WC predicts that Pd4Ag2ZnGa [P4/mmm, no. 123] has a N(E) within ~0.2 eV of E_F of 0.282 states/eV per atom.
rVV10 gives C6H8Al2O4 [P-1, no. 2] (+2% uniaxial strain along [001], other dimensions held) a CBM effective mass of 0.83 m_e.